Simulation summary

* RhHgTl3 (C2/m): r2SCAN+rVV10 compression modulus 54 GPa
* Al3La5Ni2 (Cmcm), (100) surface, non-spin-polarized: r²SCAN surface energy per unit area 0.97 J/m^2
* Ba3Li2Pb5 (P4/mbm): r2SCAN, with independent particles thin-film extinction coefficient (k) at λ = 365 nm 2.12, optical constant n of the film at a wavelength of 365 nm 1.94
* MoW4 (I4/m): r²SCAN net magnetic moment μ 0.00 μB per atom
* HfMoSi (Pnma): r²SCAN intermediate-to-maximum principal plasma frequency ratio 0.96, solar absorptance of a flat surface 45 %, visible light transmittance of a film 200 nm thick 0.00 %, −ε′/ε″ (555 nm) 0.00, reflectivity at 555 nm 53 %, polarised reflectance contrast ΔR at 555 nm 2 points
* Ni4O8Sr (R-3m), start: r²SCAN: DFT (r2SCAN) starting DFT (r2SCAN) gap for G0W0 0.29 eV
* LaFeRhSi2 (P4/nmm): r²SCAN formation energy -0.81 eV atom⁻¹
* Ga4GeSb2Te (I-42m): r²SCAN static dielectric constant ε0 16.8
* CSiTa3 (Cmcm): r²SCAN net magnetic moment μ 0.00 μB per atom
* dysprosium orthovanadate (I4_1/amd): r2SCAN+rVV10 shear elastic modulus 55 GPa, Young's modulus (Y) 147 GPa
* Ag11O26V6 (P-1): r2SCAN+U thermal-conductivity-weighted median phonon mean free path Λ50 at 300 K (Boltzmann transport, r2SCAN with Hubbard U) 20.5 nm, r2SCAN+U BTE 4ph share of heat-carrying phonon scattering at T = 300 K 13.6 %
* Hg2O5Re (P-1): r2SCAN+rVV10 ρ 7.99 g/cc, energy relative to the most stable decomposition products 6 meV atom⁻¹, atomisation energy per atom 4.16 eV atom⁻¹